Calculations on a N dopant on an O site complexed with the H interstitial in monoclinic HfO<sub>2</sub> (oxygen site having 3 hafnium neighbours, mean distance 2.08 Å, excess of spin-up over spin-down worth 1 μB at charge +3 and 0 μB at charge +2, charge +3 relaxed to a metastable form) with DD-r²SCAN + one-dimensional multiphonon theory with HSE06 coupling (remark: it has rearranged away from the named sites; one charge is never the lowest (negative U); the pair isn't bound at some charges; the carrier changes its orbital on the way; the host also self-traps holes; from an extrapolated curve; the repulsion is overstated; such values missed their lab check badly, and real capture can be far faster) yield a σ<sub>p</sub> (direct multiphonon, 300 K, q = +2) of 7.9e-20 cm².